Computed values

LaAl2Ge2 (P-3m1) by DFT (r2SCAN) → nearest neighbours (Al–Ge) 2.56 Å, nearest neighbours (La–Ge) 3.14 Å
Mg-Ag-Zn compound Mg4Ag2Zn (R-3m) by DFT (r2SCAN) → mean Bader basin volume (Mg) 7.6 Å³, mean Bader basin volume (Ag) 40.5 Å³, mean Bader basin volume (Zn) 25.7 Å³
Sc12Co6Al (Im-3) by DFT (r2SCAN) → electrons per atom (filled shells, Sc 3d) 1.9, band centre from the Fermi level (filled shells, Sc 3d) -1.42 eV, electrons per atom (filled shells, Co 3d) 8.0, band centre from the Fermi level (filled shells, Co 3d) -1.90 eV, electrons per atom (filled shells, Al 3p) 3.0, band centre from the Fermi level (filled shells, Al 3p) -1.57 eV
C8H6Cl4CuN4 (P2_1/c) by r2SCAN+rVV10 → shear modulus 8.9 GPa, Young's modulus 22.9 GPa, Poisson ratio 0.28, density 2.14 g/cm³, hydrostatic bulk modulus 16.1 GPa, universal anisotropy index 2.5
TlPr(SeO4)2 (R-3) by hybrid DFT (HSE06) (remark: 4f levels left out) → calculated least direct gap 5.73 eV, calculated band gap with spin-orbit coupling 5.69 eV, calculated least direct gap with spin-orbit coupling 5.69 eV
NiIrSi2 (Pmc21) by DFT (r2SCAN) → reflectance (450 nm) 45 %, reflectance (550 nm) 45 %, reflectance (633 nm) 47 %, reflectance (650 nm) 47 %
ScHBr2 (P6_3/mmc) by r2SCAN+rVV10 → electron density of states mass 6.5 m_e, effective density of conduction states at 300 K 4.1e+20 per cm³, distance to the next conduction band 0.10 eV, hole mass 1.1 m_e, hole density of states mass 1.5 m_e, effective density of valence states at 300 K 4.8e+19 per cm³
Bi2SeS2 (Immm) by r2SCAN+rVV10 shifted to the HSE06 gap → calculated onset above band gap 0.13 eV, onset of direct absorption at 10 per μm 1.82 eV, direct absorption at 589 nm 17 per μm, efficiency of an ideal solar cell 0.5 μm thick by direct absorption 29.3 %
Y-Ir-Sn compound YIrSn (P-62m) by DFT (r2SCAN) → electrons per atom (filled shells, Sn 5p) 2.8, band centre from the Fermi level (filled shells, Sn 5p) -3.12 eV
ZnMnSi4O10 (P4/ncc) by r2SCAN+U → calculated band gap 3.2 eV
Ba-Pt-Au-Ga compound BaPt3AuGa (P-6m2) by DFT (r2SCAN) → electrons per atom (filled shells, Ga 4s) 1.4, band centre from the Fermi level (filled shells, Ga 4s) -6.84 eV, electrons per atom (filled shells, Ga 4p) 2.3, band centre from the Fermi level (filled shells, Ga 4p) -3.90 eV
rubidium magnesium indium bromide (RbMgInBr4) (P2_1/m) by r2SCAN+rVV10 → mean Bader charge (Rb) 0.87 e, mean Bader charge (Mg) 1.68 e, mean Bader charge (In) 0.73 e, mean Bader charge (Br) -0.82 e
cesium osmium tungsten oxide (CsOsWO6) (Imma) by DFT (r2SCAN) → largest spin moment within a sphere 1.13 μB, mean spin splitting in the top 1 eV of filled states 0.034 eV, mean spin splitting in the bottom 1 eV of empty states 0.090 eV, best other order less best altermagnet 3.5 meV per magnetic atom
strontium niobium oxide (Sr6Nb2O11) (P1) by DFT (r2SCAN) → elastic constant (C11) 152 GPa, elastic constant (C12) 67.2 GPa, elastic constant (C13) 61.9 GPa, elastic constant (C22) 160 GPa, elastic constant (C23) 62.6 GPa, elastic constant (C33) 203 GPa
C16H15N5O (P-1) by r2SCAN+rVV10 → electrons per atom (filled shells, C 2p) 2.8, band centre from the valence band top (filled shells, C 2p) -5.41 eV, electrons per atom (filled shells, H 1s) 0.7, band centre from the valence band top (filled shells, H 1s) -6.16 eV, electrons per atom (filled shells, O 2p) 4.7, band centre from the valence band top (filled shells, O 2p) -3.66 eV
Y-Mn-Al compound Y2MnAl3 (P6_3/mmc) by DFT (r2SCAN) → interband ε2 (3 eV) 12, interband ε2 (5 eV) 9.7